Computed values

[MACE-MPA-0 (machine-learned potential)] BaMgAg₂Al in I4̄m2, #119, -0.5% uniaxial strain along [110]: volume = 25.4 Å³/atom
[vdW-DF2] LaCoPtSi₂ in P4/nmm, #129: density of states within about 0.2 eV of the Fermi level = 0.560 states/eV per atom, spin polarisation near the Fermi level = 10.88 %, largest spin moment on one atom = 0.575 μB
[HSE06+D3] C₆H₃Cl₃ in C2/c, #15, -1.6% biaxial strain in the (001) plane: volume = 15.0 Å³/atom
[r²SCAN] Hf₂ReRh in P4/mmm, #123, on the lattice of Hf2MnRh: mean distance to the nearest neighbour = 2.754 Å, mean distance from the Re site to its 8 nearest neighbours = 2.747 Å
[TM] rutile MoO₂ in P4₂/mnm, #136, +1.5% biaxial strain in the (110) plane, other dimensions held: density of states within about 0.2 eV of the Fermi level = 0.223 states/eV per atom, spin polarisation near the Fermi level = 96.35 %, largest spin moment on one atom = 1.835 μB
[r2SCAN+rVV10] SnBiSbTe₄ in P2₁/m, #11: mean electron mass = 0.14 m_e
[r²SCAN] LiCoC₄O₄ in P4̄3m, #215, at 6 GPa: calculated band gap = 4.55 eV
[GGA-PBEsol] SrMg2Ag2 in I4/mmm, on the lattice of SrMg2Zn2: bulk modulus = 52 GPa
[TASK] C₁₄H₁₀N₄ in P1̄, #2: mean electron mass = 1.35 m_e
[rev-vdW-DF2] C₃Te₂ in Cmce, #64, at 4 GPa: calculated band gap = 0.00 eV
[r2SCAN+D3(BJ)] BiSe₂ in P1̄, #2, at 1 GPa: hole mass (harmonic mean over directions) = 0.501 m_e
[PET-OMat-S (machine-learned potential)] Mo₅Ag₂ in C2/m, #12: lowest optical phonon at the zone centre (negative if imaginary) = -113.8 cm⁻¹